DFT results

HSE gives Zr_Al near the a-ZrO2/a-Al2O3 interface (a-Al2O3 side, 5.0 Å from interface 1, site with 5 O nearest neighbors) (remark: one site in one model; shallow levels aren't counted) a Fermi-level-independent charge state in the band gap of amorphous ZrO2 of 1 e.